DFT results

When CO in Pnma (at 0.5 GPa) is calculated with r2SCAN+D3(BJ), the median optical transition energy E_med is 10.94 eV.

We ran optPBE-vdW on FeH6Mg2 in Fm-3m and found that its median optical transition energy E_med is 6.849 eV.

We ran r²SCAN on Bi6O8Se in R-3 and found that its median optical transition energy E_med is 5.193 eV.

We ran GGA-PBEsol on Cu2O3S in P21/c (+1.6% biaxial strain in the (010) plane, other dimensions held) and found that its median optical transition energy E_med is 5.365 eV, its strain energy E_s is 2.408 meV/atom and its average in-plane stress (tensile positive) is 2.595 GPa.

We ran GGA-PBEsol on chalcopyrite AgAlSe2 in I-42d (+1% uniaxial strain along [001]) and found that its median optical transition energy E_med is 4.900 eV, its strain energy E_s is 0.221 meV/atom and its uniaxial stress (tension positive) is 0.305 GPa.

When β-HgS is calculated with HLE16, the median optical transition energy E_med is 3.838 eV.

When AsMgP in C222 (+0.75% shear strain between [001] and [010]) is calculated with GGA-PBEsol, the median optical transition energy E_med is 3.653 eV, the strain energy E_s is 0.102 meV/atom and the shearing stress is 0.195 GPa.

When β-AgGaO2 (+1.8% shear strain between [001] and [010]) is calculated with r²SCAN, the median optical transition energy E_med is 6.702 eV, the strain energy E_s is 0.285 meV/atom and the shearing stress is 0.377 GPa.